Compound & Symmetry & Case & Theory & Result \\
\hline
monoclinic Sb6SeTe8 & C2/m, No. 12 & - & PET-OMat-S+D3(BJ) (machine-learned potential) & B_0 27 GPa \\
hexagonal Sc5Si3 & P63/mcm, No. 193 & Zr atom occupying a Sc lattice site (Zr_Sc) (8-fold site), site fraction 1/30 & DFT-PBEsol & energy of substitution 0.05 eV \\